{"formula": "ordered Ga0.75Al0.25P0.375As0.625", "sg": "Pm", "case": "neutral Al_P center (site 1 of 3), supercell of 32 atoms", "xc": "HSE06", "remark": "doubtful: the k-mesh, or the interpolation on it, may be too coarse", "net spin magnetization integrated over the cell [μ_B]": 0.000, "highest spin moment of any atom [μ_B]": 0.000}
{"formula": "CaY2Se4", "sg": "P2/m", "case": "neutral Ca interstitial, 28-atom cell", "xc": "r²SCAN", "remark": "doubtful", "net spin magnetization integrated over the cell [μ_B]": 0.330, "highest spin moment of any atom [μ_B]": 0.025}
{"formula": "Al8P7As", "sg": "Amm2", "case": "Hg substituting for Al (site 6 of 6), 1 in 16", "xc": "v2-sregTM", "remark": "doubtful", "net spin magnetization integrated over the cell [μ_B]": 0.335, "highest spin moment of any atom [μ_B]": 0.039}
{"formula": "cadmium mercury sulfide CdHg2S3", "sg": "Cmc21", "case": "Cu_Hg center, substituted fraction x = 1/12", "xc": "LDA", "remark": "doubtful", "net spin magnetization integrated over the cell [μ_B]": 0.386, "highest spin moment of any atom [μ_B]": 0.104}
{"formula": "KMgCl3", "sg": "P4/mbm", "case": "neutral Cl vacancy (2-fold site), 40-atom cell", "xc": "r²SCAN", "net spin magnetization integrated over the cell [μ_B]": 1, "highest spin moment of any atom [μ_B]": 0.059}
{"formula": "La2MoO6", "sg": "P21/c", "case": "neutral La interstitial, 36-atom cell", "xc": "r2SCAN+rVV10", "net spin magnetization integrated over the cell [μ_B]": 1, "highest spin moment of any atom [μ_B]": 0.525}
{"formula": "Sr2SnO4", "sg": "Cmce", "case": "Sc substituting for Sn, 25% Sc", "xc": "r²SCAN", "net spin magnetization integrated over the cell [μ_B]": 1, "highest spin moment of any atom [μ_B]": 0.245}
{"formula": "4H-silicon carbide", "sg": "P63mc", "case": "Ni_Si center (site 2 of 2), substituted fraction x = 1/16", "xc": "LDA", "remark": "doubtful: the moment doesn't fit the electron count, so bands are partly filled on this k-mesh", "net spin magnetization integrated over the cell [μ_B]": 0.812, "highest spin moment of any atom [μ_B]": 0.362}